DFT results

CaAl2O4 in P21, temperature: 300 by HSE06 → lattice thermal cond. κ_latt ∥ c (T = 300 K, HSE06, Boltzmann eq.) 2.29 W/m·K